Crystal, Space group, Case, Method, Remark, Surface formation energy [J m⁻²]
Cs2SnCl3Br, I4mm, "(100) surface, 13.7 Å film", MACE-MPA-0 (machine-learned potential), -, 0.1
Co3Fe2Ni2, R3m, "(11-20)-oriented surface, film 6.2 angstroms in thickness", EAM (force field), -, 2.1
IrPt3Sb8, R-3, "(0001) surface, 11.2 Å film", MS-B86bl, doubtful: it includes the strain energy of another functional's geometry, 1.0
IrB (iridium monoboride), Pnma, "(0 1 0)-oriented surface, film 7.7 angstroms in thickness", HSE, doubtful: it includes the strain energy of another functional's geometry, 2.4
KMgSbCl6, P312, "(11-20) surface, 6.7 Å film", PET-OMAD-S+D3(BJ) (machine-learned potential), -, 0.3
YPd2Sn, Fm-3m, "(110) surface, 7.1 Å film", PET-OMat-S (machine-learned potential), -, 0.9
SSb2Sc3, P-3m1, "(11-20)-oriented surface, film 5.9 angstroms in thickness", GGA-PBEsol, -, 1.1
PdSeTe, P2_1/m, "(0 1 0)-oriented surface, film 5.9 angstroms in thickness", HSE, doubtful: it includes the strain energy of another functional's geometry, 0.6
LiAgC2, P-6m2, "(11-20) surface, 7.5 Å film", optB88-vdW, doubtful: it includes the strain energy of another functional's geometry, 0.4
Sb3Ti5, I4/mcm, "(1 0 1)-oriented surface, film 12.0 angstroms in thickness", GGA-PBEsol, -, 1.1
CuFe2Zr3, P4/mmm, "(1 1 0)-oriented surface, film 8.8 angstroms in thickness", mBEEF, doubtful: it includes the strain energy of another functional's geometry, 1.8
AgPtScZn, F-43m, "(1 1 0)-oriented surface, film 9.0 angstroms in thickness", r²SCAN, -, 1.1
NaBeP, P4/nmm, "(101) surface, 13.0 Å film", PET-OMat-S (machine-learned potential), -, 0.7
Sc5Bi4Se, I4/mmm, "(110) surface, 11.7 Å film", r2SCAN+SOC, doubtful: it includes the strain energy of another functional's geometry, 0.4
Pb4SnTe5, I4/mmm, "(100) surface, 6.8 Å film", PET-OMat-S (machine-learned potential), -, 0.4
Rh2Sr, P6_3/mmc, "(10-10)-oriented surface, film 14.0 angstroms in thickness", HSE, doubtful: it includes the strain energy of another functional's geometry, 1.1